[r²SCAN] Y6Al2C (space group Fm-3m): volumetric mass density = 4.357 g/cm³, average nearest-neighbour interatomic distance = 2.618 Å, unit-cell parameter a = 9.704 Å, average C-site bond length (6 nearest neighbors) = 2.386 Å
[GGA-PBEsol] PbSnTeSe (space group P21/m): lowest optical phonon frequency at Γ (imaginary shown as negative) = 32.33 1/cm